With r²SCAN, we obtain for LaYTl2Te2S2 in P2/m a S–neighbour distance averaged over the 6 closest atoms of 3.257 Å and a Te–neighbour distance averaged over the 6 closest atoms of 3.222 Å. Calculations on Sr5MgS6 in C2/m with r²SCAN yield a S–neighbour distance averaged over the 6 closest atoms of 2.963 Å. Calculations on Na2SnZrS4 in P2/m with r²SCAN yield a S–neighbour distance averaged over the 6 closest atoms of 2.809 Å. With HSE, we obtain for Ba2SrTeS2 in Cm a S–neighbour distance averaged over the 6 closest atoms of 3.211 Å and a Te–neighbour distance averaged over the 6 closest atoms of 3.358 Å. With r²SCAN, we obtain for Y6C3SeS2 in C2/m a S–neighbour distance averaged over the 6 closest atoms of 2.847 Å and a Se–neighbour distance averaged over the 6 closest atoms of 2.881 Å. With r²SCAN, we obtain for KRbLaYS4 in P2/m a S–neighbour distance averaged over the 6 closest atoms of 3.077 Å. Calculations on K2YBiSe3S in Pm with r²SCAN yield a S–neighbour distance averaged over the 6 closest atoms of 3.056 Å and a Se–neighbour distance averaged over the 6 closest atoms of 3.102 Å. Calculations on La6Te4SO in C2/m with r²SCAN yield a S–neighbour distance averaged over the 6 closest atoms of 2.958 Å and an O–neighbour distance averaged over the 6 closest atoms of 2.729 Å. With r²SCAN, we obtain for La6N2O2Se3S in Cm a S–neighbour distance averaged over the 6 closest atoms of 3.170 Å and a Se–neighbour distance averaged over the 6 closest atoms of 3.170 Å. Calculations on La6P4SeS in C2/m with r²SCAN yield a S–neighbour distance averaged over the 6 closest atoms of 3.067 Å and a Se–neighbour distance averaged over the 6 closest atoms of 3.106 Å. With r²SCAN, we obtain for Na2AcYS4 in P2/m a S–neighbour distance averaged over the 6 closest atoms of 2.932 Å. With r²SCAN, we obtain for Sr5MgSe4S2 in C2/m a S–neighbour distance averaged over the 6 closest atoms of 3.010 Å and a Se–neighbour distance averaged over the 6 closest atoms of 3.062 Å. With HSE, we obtain for Ba4Sr2Te3S3 in Cm a S–neighbour distance averaged over the 6 closest atoms of 3.256 Å and a Te–neighbour distance averaged over the 6 closest atoms of 3.372 Å. With r²SCAN, we obtain for MgPb2SnSeS3 in Pm a S–neighbour distance averaged over the 6 closest atoms of 2.904 Å and a Se–neighbour distance averaged over the 6 closest atoms of 2.964 Å. Calculations on K2YBiSeS3 in Pm with r²SCAN yield a S–neighbour distance averaged over the 6 closest atoms of 3.020 Å and a Se–neighbour distance averaged over the 6 closest atoms of 3.068 Å. With HSE, we obtain for SrCaPb2TeS3 in Pm a S–neighbour distance averaged over the 6 closest atoms of 3.034 Å.